Within GFN1-xTB (tight binding), ordered In0.25Al0.125Ga0.625P0.75Sb0.25 (Pm, No. 6) is found to have a volume of 24.1 Å³ per atom.

Within AM05, a neutral Nb-on-Zr antisite (next to 6 N) in Zr4NbCN4 (R-3m) (30-atom cell, from the pure elements) (remark: doubtful: it includes the strain energy of another functional's geometry) is found to have a formation energy of 1.52 eV.

CaGe2In2 (P-3m1, No. 164) was studied in WC, where its density of states within about 0.4 eV of the Fermi level equals 0.153 states/eV per atom.

Within GGA-PBEsol, Rh5V4 (I4/mmm, No. 139) is found to have a formation energy of -0.33 eV per atom.

ordered In0.5Ga0.5AlBSb3 (C2, No. 5) was studied in PET-OMAD-S (machine-learned potential), where its shear modulus (Hill average) equals 28.64 GPa, its Young's modulus (Hill average) equals 74.13 GPa, its highest zone-centre vibration of the computed cell equals 486.9 cm⁻¹, its energy of mixing from InAlBSb3 and GaAlBSb3 in the Imm2 structure equals 4.154 meV/atom, its Poisson's ratio (Hill average) equals 0.294 and its Vickers hardness (empirical estimate) equals 4.324 GPa.

Indium at the tin position (InSn) in BrFOSn2 (C2/m, No. 12) (1 of 12 replaced) was studied in GGA-PBEsol, where its calculated widest gap near the Fermi level equals 0.458 eV and its calculated gap between filled and empty levels equals 0.191 eV.

Pb2CdI6 (P-31m) was studied in PET-OMAD-S+D3(BJ) (machine-learned potential), where its lowest optical phonon at the zone centre (negative if imaginary) equals 11.67 cm⁻¹.

CuGaGeZr6 (P-6, No. 174) was studied in PBEsol+DMFT, where its largest lasting moment of a d shell in the paramagnet equals 0.006 μB, its largest instantaneous moment of a d shell equals 0.521 μB and its mass enhancement of the quasiparticles equals 1.000.

Within MACE-MPA-0 (machine-learned potential), BiSb3Sc5Te (Cm, No. 8) is found to have a volume of 26.0 Å³ per atom.

Within HSE, a neutral missing oxygen atom (VO) (site 2 of 3) in NbO8Ti3 (Immm, No. 71) (36-site supercell, all Δμ = 0 relative to the elemental phases) (remark: doubtful: it includes the strain energy of another functional's geometry) is found to have a formation energy of 5.73 eV.

Within MACE-MPA-0 (machine-learned potential), Se substituting for Cl in K2SCl6 (Fm-3m) (1 in 24) is found to have a substitution energy of 1.50 eV.

Within HSE, C5Ta2VW2(1 1 0) (I4/mmm, No. 139) (6.5 Å slab) is found to have a work function of 3.96 eV.

FeTi4(1 0 0) (I4/m, No. 87) (7.1 Å slab) was studied in GGA-PBEsol, where its work function equals 3.59 eV.

Within PET-OMAD-S (machine-learned potential), Ga3NbTi4(1 0 0) (I4/mmm, No. 139) (8.7 Å slab) is found to have a surface energy of 1.78 J/m².

Within GGA-PBEsol, a neutral Rh-on-Ti antisite in TiRhP (P31m) (27-atom cell) is found to have a density of states within about 0.4 eV of the Fermi level of 0.655 states/eV per atom.

Pb3S2Se2Sn(1 1 0) (P4/mmm, No. 123) (14.9 Å slab) was studied in DFT-LDA, where its calculated band gap equals 0.33 eV.